DFT results

hexagonal Pd₂Ge by PET-OMat-S (machine-learned potential) => volume 15.4 Å³/atom
SrLaNiO4 [I4mm], (100) surface, 7.6 Å film by DFT-HSE06 (remark: doubtful) => work function Φ 3.70 eV
InGa₂AlO₆ [R3̄, No. 148], neutral Al self-interstitial (Alᵢ), 40-atom supercell, elemental reference states by DFT-PBEsol => defect formation enthalpy ΔHf 0.43 eV
Zr₂MoGe₂ [P4/mbm, No. 127] by PBEsol+DMFT => max. long-lived d moment (PM state) 0.108 Bohr magnetons, highest instantaneous on-site magnetic moment of the d electrons 1.745 Bohr magnetons, mass enhancement m*/m 1.068
Ta₃W₁₃ [Amm2, No. 38], neutral W monovacancy (VW) (site 1 of 7), 32-atom host supercell, Ta-rich regime by DFT-HSE06 (remark: doubtful: it includes the strain energy of another functional's geometry) => defect formation enthalpy ΔHf 4.55 eV
HgZnTe2 [Pna21], neutral Hg vacancy, 32-atom cell by DFT-r2SCAN => calculated largest energy gap near the Fermi level 0.788 eV, calculated energy gap between occupied and unoccupied states 0.000 eV
Ba8Pd3P [R-3m], As substituting for P, 1 in 4 by DFT-HSE06 => energy of substitution -0.14 eV
Pb₂CdSn₂S₅(112̄0) surface [R3̄m, No. 166], 6.1-Å-thick slab by DFT-HSE06 => ionization potential (IP) 4.72 eV
CrZn₄(110) surface [I4/m, No. 87], 12.6-Å-thick slab by DFT-r2SCAN => work function Φ 4.12 eV
W₂SeTe₃ [Pmc2₁, No. 26] by rVV10 => Hill shear modulus 29.15 GPa, E_VRH 71.01 GPa, Voigt-Reuss-Hill Poisson ratio ν_VRH 0.218
hexagonal diamond Si [P63/mmc], F substituting for Si, 1 in 36 by DFT-PBEsol (remark: doubtful) => total spin magnetic moment of the cell 0.334 Bohr magnetons, largest single-site spin moment (m_max) 0.026 Bohr magnetons
Rh₅Pt₃ [P4/mmm, No. 123] by DFT-PBEsol => electronic DOS in a window of about ±0.2 eV centered on the Fermi energy 1.640 states/eV per atom, Hill shear modulus 140.3 GPa, E_VRH 362.9 GPa, C11 496.3 GPa, C12 164.6 GPa, C13 222.2 GPa
AgRa₂ReS₅O [I4mm, No. 107] by DFT-HSE06 => calculated energy band gap 0.00 eV
Ba₃Au₂Ge₄ [C2/m, No. 12] by PET-OMat-S (machine-learned potential) => Hill shear modulus 25.21 GPa, E_VRH 63.90 GPa, Voigt-Reuss-Hill Poisson ratio ν_VRH 0.268, polycrystalline longitudinal sound velocity 3.360 km s⁻¹, S-wave velocity of the polycrystalline material 1.893 km s⁻¹, θD from the mean sound velocity 204.6 K
trigonal Li₂ZrF₆(112̄0) surface, 10.0-Å-thick slab by DFT-r2SCAN => specific surface energy 0.75 J m-2
MgLaAgIn [F-43m], (110) surface, 5.1 Å film by HSE03+SOC => calculated energy band gap 0.00 eV
SrMg₉Y₂ [R3̄m, No. 166], neutral Mg antisite on the Y site (MgY), 48-atom supercell, elemental reference states by DFT-HSE06 (remark: doubtful: it includes the strain energy of another functional's geometry) => defect formation enthalpy ΔHf 0.44 eV
2H-SiC [P63mc], Cu substituting for Si, 1 in 36 by r2SCAN+D3(BJ) => largest single-site spin moment (m_max) 0.622 Bohr magnetons
Fe₂As₂TeSe [P1̄, No. 2] by DFT-PBEsol => calculated energy band gap 0.47 eV
SrRuIrSi₂ [I4̄m2, No. 119] by DFT-PBEsol => volume 17.6 Å³/atom
NaAgInGaTe₄ [I4̄, No. 82] by PET-OMat-S+D3(BJ) (machine-learned potential) => S-wave velocity of the polycrystalline material 1.001 km s⁻¹, θD from the mean sound velocity 105.1 K
Tb2O3 [P-3m1] by rMS-RPBEl => electronic DOS in a window of about ±0.2 eV centered on the Fermi energy 1.923 states/eV per atom, spin polarisation in the vicinity of the Fermi level -100 %, largest single-site spin moment (m_max) 5.817 Bohr magnetons
SeS [P2₁2₁2₁, No. 19], Cl-on-Se substitution (ClSe) (site 2 of 2), 1 of 16 replaced by r2SCAN+D3(BJ) => lattice parameter a 6.849 Å, b-axis lattice constant 7.358 Å, c 8.475 Å, average nearest-neighbor distance at the 2-coordinate dopant site 2.621 Å, relative change in mean atomic volume 0.945 %
Sr₂Ir₄ZnSn₃ [P4̄m2, No. 115], neutral Ir monovacancy (VIr) (site 2 of 3), supercell of 30 atoms by rev-vdW-DF2 => electronic DOS in a window of about ±0.4 eV centered on the Fermi energy 0.477 states/eV per atom